According to r2SCAN+rVV10, SrMo2O4(AsO4)2 (space group P21/c) has a volume of 14 Å³/atom.

At the Boltzmann equation in r2SCAN level, Sc6WO12 (space group R-3) shows a share of the lattice thermal conductivity that is tunnelling between modes at 300 K by the Boltzmann equation in r2SCAN of 14.00 %, a ratio of the best direction's lattice thermal conductivity to the worst's at 300 K by the Boltzmann equation in r2SCAN of 1.31, a lattice thermal conductivity in its worst direction at 300 K by the Boltzmann equation in r2SCAN of 5.41 W/(m K), a mean width of the phonons, as a share of their frequency, at 300 K by the Boltzmann equation in r2SCAN of 2.60 % and a mean lattice thermal conductivity in r2SCAN at 300 K of 5.97 W/(m K).

At the Boltzmann equation in r2SCAN level, Ca3Ti2O7 (space group Cmc21) shows a share of the lattice thermal conductivity that is tunnelling between modes at 300 K by the Boltzmann equation in r2SCAN of 31.91 %, a ratio of the best direction's lattice thermal conductivity to the worst's at 300 K by the Boltzmann equation in r2SCAN of 1.09, a lattice thermal conductivity in its worst direction at 300 K by the Boltzmann equation in r2SCAN of 3.32 W/(m K), a mean width of the phonons, as a share of their frequency, at 300 K by the Boltzmann equation in r2SCAN of 3.78 % and a mean lattice thermal conductivity at 300 K by the Boltzmann equation in r2SCAN of 3.50 W/(m K).

At the r²SCAN level, Pd4Cu (space group I4/mmm) shows a formation energy of 0.0 eV/atom.

According to r²SCAN, La2Mg2Al15 (space group R-3m) has a magnetic moment of 0.0 μB/atom.

According to r²SCAN, the (111) surface of Sc2Ti2O7 (space group C2/m) has an ionization potential of 6.9 eV.

At the r²SCAN level, the (100) surface of Mg2Ir6B (space group Fm-3m) shows a surface energy of 2.5 J/m2.

According to a photodiode's simulation (drift-diffusion, with HSE06's gap and AMSET on r2SCAN's bands), OsSbSe (space group P21/c) (remark: for evenly absorbed light, since the calculation absorbs none) has a photodiode bandwidth of 1.16 GHz and a saturation current density of 491.4 A/cm².

According to an optimally tuned hybrid, CaMg2F6 (space group P-31m) has a calculated band gap of 13.3 eV.

At the r2SCAN, harmonic level, orthorhombic BaCu2S2 shows a top of the phonon spectrum by r2SCAN of 300 cm⁻¹, a lowest frequency by r2SCAN among the waves that double the primitive cell (negative if imaginary) of 33.3 cm⁻¹ and a ratio of the lowest phonon gap's upper edge to its lower (1 if there is no gap) by r2SCAN of 1.13.

At the r²SCAN level, MoSi2-type Ti2Zn (space group I4/mmm) shows a resistivity at 300 K of 46 μΩ cm.

According to MPB, on r2SCAN with the gap of HSE06, Pb2TiO(AsO4)2 (space group P21/c) has a shortest wavelength at which a waveguide's dispersion is anomalous of 661 nm.

At the r²SCAN level, Rb4PaO5 (space group I4) shows a formation energy of -2.2 eV/atom.

According to Meep, on r2SCAN, Ti4Ga2CN (space group P-3m1) has a wire-grid extinction ratio at 365 nm of 28.0 dB and a wire-grid transmittance at 365 nm of 65 %.

According to HSE, Ge2Te3 (space group C2/m) has a calculated least direct gap of 1.76 eV.

According to r²SCAN, Ni3Si (space group P63/mmc) has a formation energy of -0.4 eV/atom. In the lab, Ni3Si (Pm-3m) shows a formation enthalpy of -149 kJ/mol (298 K).